First-principles data

crystal, symmetry, system, functional, absorption edge at α = 10 μm⁻¹ [eV], optical reflectivity at a wavelength of 589 nm [%], n at 589 nm, extinction coefficient κ (λ = 589 nm), n at 193 nm, extinction coefficient κ (λ = 193 nm), experiment
Lu2ScCuO6, P-1, -, revPBE0, 3.392, 15.49, 2.298, 0.000, 2.191, 0.393, -
RuO4, "C2/c, #15", -1.5% uniaxial strain along [100], HSE06+D3(BJ), 3.660, 18.41, 2.503, 0.000, 2.763, 1.360, -
ZnTe, "P4_2/mnm, #136", -, mTASK, 3.522, 19.57, 2.587, 0.000, 2.428, 1.586, "ZnTe (F-43m): refractive index = 2.7 (n_infinity, electronic long-wavelength limit)"
SrCu2SiSe4, "I222, #23", -, HSE06, 3.066, 21.97, 2.764, 0.033, 2.512, 1.768, -